crystal; symmetry; functional; volume [Å³ per atom]
NaTl2Pb; Fm-3m; DFT (r2SCAN); 29.1